crystal & symmetry & case & method & remark & surface energy [J/m²] & measured \\
\hline
TaNb$_{3}$O$_{6}$ (10$\bar{1}$1) surface & #148 & - & r²SCAN & - & 1.1 & - \\
MgBeS2 & I-42d & (102) surface & r²SCAN & - & 0.6 & - \\
In$_{2}$Sn$_{2}$O$_{7}$ (211) surface & #227 & - & r²SCAN & - & 1.5 & - \\
ZrGa$_{2}$Al (212) surface & #123 & - & r²SCAN & - & 1.0 & - \\
Mg$_{5}$FeSiO$_{8}$ (121) surface & #71 & - & r²SCAN & may be polar & 1.8 & - \\
BHS (11$\bar{2}$3) surface & #160 & - & r²SCAN+rVV10 & - & 0.5 & - \\
Li3Ag2AuGa4Al2O12 & C2/m & (110) surface & r²SCAN & - & 1.5 & - \\
K$_{2}$Ni$_{2}$Ti$_{2}$O$_{7}$ (10$\bar{1}$0) surface & #162 & - & r²SCAN+U & - & 0.6 & - \\
Na$_{2}$Ti$_{9}$N$_{12}$ (001) surface & #12 & - & PBEsol & - & 0.7 & - \\
Sr$_{4}$CuO$_{2}$(O$_{2}$)$_{3}$ (13$\bar{1}$) surface & #9 & - & r²SCAN+U+rVV10 & - & 0.8 & - \\
CrOF$_{3}$ (chromium oxytrifluoride) & #76 & (100) face & r²SCAN+U+rVV10 & - & 0.3 & - \\
Cd$_{14}$SnTe$_{16}$ (010) surface & #8 & - & r²SCAN+rVV10 & - & 0.4 & - \\
D019 Ni$_{3}$Sn (0001) surface & - & spin polarization neglected & r²SCAN & - & 1.6 & - \\
GeSBrCl (021) surface & #33 & - & r²SCAN & - & 0.0 & - \\
Sr$_{2}$La$_{2}$Mg$_{2}$TaSbO$_{12}$ (100) surface & #1 & - & r²SCAN & - & 1.5 & - \\
LaMo6Te8 & R-3 & (11-20) surface & r²SCAN & - & 0.3 & - \\
Ta$_{33}$Zn$_{7}$ (001) surface & #11 & - & r²SCAN & - & 1.2 & - \\
TaNb (112) surface & #131 & - & r²SCAN & - & 2.5 & - \\
Zn8Be8Ge16PN31 & P1 & (011) surface & r²SCAN & - & 1.9 & - \\
ZrSe$_{2}$ (zirconium(IV) selenide) & #227 & (100) face & r²SCAN & - & 0.5 & - \\
AgCd$_{11}$Zn$_{4}$Te$_{15}$F (010) surface & #8 & - & r²SCAN & - & 0.2 & - \\
V$_{7}$Ru$_{5}$Pd$_{4}$ (001) surface & #99 & - & r²SCAN & - & 1.6 & - \\
Sr$_{4}$As$_{2}$O (001) surface & #139 & - & r²SCAN+rVV10 & - & 0.7 & - \\
TiCoZn$_{2}$ (102) surface & #139 & - & r²SCAN & perhaps lowered by a distortion & 1.8 & - \\
Ba$_{6}$ZrO$_{8}$ (111) surface & #225 & - & r²SCAN & - & 0.7 & - \\
Be$_{11}$Al$_{2}$Si$_{11}$P$_{24}$ (100) surface & #5 & - & r²SCAN & - & 1.2 & - \\
BaHf$_{2}$S$_{4}$ (201) surface & #11 & - & r²SCAN & - & 0.5 & - \\
K$_{5}$La$_{4}$HO$_{8}$ (010) surface & #2 & - & r²SCAN & - & 0.7 & - \\
Zr4C3As & P63/mmc & (10-11) surface & r²SCAN & - & 2.1 & - \\
CaO (burnt lime) & #87 & (310) face & r²SCAN & - & 0.6 & CaO (Fm-3m): mean surface energy 1.3 J/m² \\
Sr2AlCrO5 & Ima2 & (110) surface & r²SCAN & may be polar & 1.6 & - \\
Pd$_{3}$Pb$_{3}$Bi$_{4}$ (101) surface & #87 & - & r²SCAN+rVV10 & - & 0.7 & - \\